gas-phase reaction Al(CH<sub>3</sub>)F<sub>2</sub> + HF → AlF<sub>3</sub> + CH<sub>4</sub> by ωB97X-D3(BJ) => interatomic distance R(Al-F) of the newly created bond in the first product 1.64 Å, MBO of the newly formed Al–F bond in product 1 1.15, Al Hirshfeld charge (first product) 0.86 e, interatomic distance R(H-C) of the newly created bond in the second product 1.10 Å, H–C Mayer bond order in the second product (new bond) 1.00